First-principles data

formula & space group & case & theory & remark & result & experiment \\
\hline
Ga$_{2}$B$_{3}$P$_{5}$ & Imm2 & +2.4% [001] uniaxial strain & PET-OMAD-S+D3(BJ) (machine-learned potential) & - & energy difference ΔE with respect to the unstrained lattice 4.982 meV/atom; uniaxial stress (tension positive) 4.680 GPa & - \\
Ag$_{2}$Cu$_{3}$NiSn$_{2}$ & Pm & -3.6% biaxial strain parallel to (001), zero out-of-plane strain & AM05 & - & mean density of states in a window of roughly ±0.2 eV centred on E$_{F}$ 0.320 states/eV per atom & - \\
ordered Sc$_{0.75}$Al$_{0.25}$N & Pmmm & - & PET-MAD-S 1.6 (machine-learned potential) & - & bulk modulus K 209 GPa & - \\
Sn$_{2}$SbS$_{2}$Cl$_{3}$ & Cmc2$_{1}$ & - & rev-vdW-DF2 & - & hole effective mass m$_{h}$* harmonically averaged over directions 1.918 m_0 & - \\
ordered Ge$_{0.25}$Si$_{0.75}$O$_{2}$ & Immm & - & r²SCAN+rVV10 & - & calculated bandgap energy 4.64 eV & - \\
ordered Ga$_{0.5}$Al$_{0.5}$N & P3m1 & - & PET-OMat-S (machine-learned potential) & - & volume 11.2 Å3/atom & - \\
In$_{2}$Ga$_{2}$SSe$_{3}$ & P3m1 & - & PBEsol+D3 & - & electron effective mass 0.09 m_0 & - \\
Mn$_{2}$P$_{2}$O$_{7}$ & P2$_{1}$/c & (001) in-plane biaxial strain of +1.6% & DFT (LDA) & not the ground state & hole effective mass m$_{h}$* harmonically averaged over directions 1.615 m_0; maximum atom-resolved spin moment 4.465 μ_B; energy difference ΔE with respect to the unstrained lattice 2.496 meV/atom; ⟨σ$_{∥}$⟩ (tension positive) 2.451 GPa & - \\
LiPbH$_{3}$ & Pm-3m & with the lattice vectors of LiBaH$_{3}$ & DFT-HSE06 & - & calculated bandgap energy 0.20 eV & - \\
tetragonal SiS2 & I-42d & +1.6% biaxial strain in the (001) plane, other dimensions held & WC & - & energy difference ΔE with respect to the unstrained lattice 0.987 meV/atom; ⟨σ$_{∥}$⟩ (tension positive) 0.748 GPa & - \\
TaNb$_{2}$MoCo$_{8}$ & R3m & (0001) in-plane biaxial strain of +2% & DFT-PBEsol & - & out-of-plane strain normal to (0001) -1.338 % & - \\
NaCl-type MgSe & - & - & GW (G0W0 from PBE) & - & calculated minimum direct band gap 3.469 eV & MgSe (zincblende, F-43m): band gap 4.0 eV \\
ordered Hf$_{0.75}$Zr$_{0.25}$O$_{2}$ & Cmmm & under 15 GPa pressure & DFT-PBEsol & doubtful & hole effective mass m$_{h}$* harmonically averaged over directions 0.697 m_0 & - \\
ordered Ta$_{0.5}$Nb$_{0.5}$N & Ama2 & (100) in-plane biaxial strain of -0.8% & DFT-PBE & - & distance from Ta to its farthest first-shell neighbor 2.234 Å; out-of-plane strain normal to (100) 0.286 % & - \\
CdSiMoO$_{6}$ & P312 & ε = +3.6% along [1-100], all other strain components zero & DFT-PBEsol & - & energy difference ΔE with respect to the unstrained lattice 12.02 meV/atom; uniaxial stress (tension positive) 9.664 GPa & - \\
Zn$_{2}$InAl$_{3}$O$_{8}$ & R-3m & - & DFT-r2SCAN & - & hole effective mass m$_{h}$* harmonically averaged over directions 1.765 m_0 & - \\
Sc$_{4}$In$_{3}$N$_{7}$ & C2/m & -2% [010] uniaxial strain & DFT-PBE & - & static dielectric constant κ 49.7 & - \\
ordered Sn$_{0.2}$Si$_{0.8}$C & P3m1 & (11-20) in-plane biaxial strain of +1.5% & MACE-MPA-0+D3(BJ) (machine-learned potential) & - & energy difference ΔE with respect to the unstrained lattice 7.016 meV/atom; ⟨σ$_{∥}$⟩ (tension positive) 6.460 GPa & - \\
MnNi$_{2}$Cu & Cmmm & - & DFT-PBE & not the ground state & calculated bandgap energy 0.00 eV & - \\
Eu$_{3}$Rh$_{2}$Si$_{2}$ & Pbcm & - & PBE+U & - & cell length a 6.032 Å; lattice constant b 7.897 Å; c-axis lattice parameter 13.56 Å & - \\
MgCdZn$_{2}$O$_{4}$ & P1 & - & PBEsol+D3 & - & volume 13.3 Å3/atom & - \\
SnSiO4 & I41md & +0.5% uniaxial strain along [001] & rigid-ion Morse (force field) & - & energy difference ΔE with respect to the unstrained lattice 0.342 meV/atom; uniaxial stress (tension positive) 2.127 GPa & - \\
WCrB$_{8}$ & C2/m & (100) in-plane biaxial strain of -4.5% & DFT-PBE & - & volume 7.5 Å3/atom & - \\
rutile TiO2 & P42/mnm & - & PW91 & - & lowest zone-center optical phonon frequency (negative if imaginary) -80.63 cm-1 & - \\